{"formula": "Li2RhH3", "sg": "Cmmm, No. 65", "xc": "DFT-r2SCAN", "volume [Å³ per atom]": 7}
{"formula": "Ti4Se3S", "sg": "P-6m2", "xc": "DFT-r2SCAN", "largest atomic moment [μB]": 0.94, "magnetisation [T]": 0.00, "size of the spin polarisation at Fermi level [%]": 0.00, "lead of parallel spins over the best other order [meV per magnetic atom]": -35}
{"formula": "pyrite-type ruthenium ditelluride", "xc": "DFT-r2SCAN", "formation energy [eV per atom]": -0.4, "measured": "formation enthalpy = -179 kJ/mol (pyrite type, 298 K)"}
{"formula": "Ni8Pt", "sg": "I4/mmm, No. 139", "case": "(110) surface", "xc": "DFT-r2SCAN", "surface energy [J/m²]": 2.4}
{"formula": "Pd2Cu3", "sg": "P4/m, No. 83", "xc": "phonons alone in r²SCAN, at 300 K", "mean free path of electrons at 300 K [nm]": 51.1}
{"formula": "V2P2O7", "sg": "C2/m", "xc": "r²SCAN+U", "largest atomic moment [μB]": 2.27, "magnetisation [T]": 0.00, "lead of parallel spins over the best other order [meV per magnetic atom]": -25}
{"formula": "Ca2Ge3O8", "sg": "C2/m", "xc": "DFT-r2SCAN", "shear modulus [GPa]": 64, "Young's modulus [GPa]": 168}
{"formula": "ScSbO4", "sg": "P-421m, No. 113", "xc": "DFT-r2SCAN", "volume [Å³ per atom]": 12}